First-principles data

Calculations on gaseous ZrH(iPr)3 (name: hydridotriisopropylzirconium) with ωB97X-D3(BJ) yield a Hirshfeld charge on the Zr atom of 0.49 e, a Hirshfeld charge on the lone H on the central Zr of -0.21 e, a least positive Hirshfeld charge on one isopropyl ligand of -0.11 e and a most positive Hirshfeld charge on one isopropyl ligand of -0.07 e.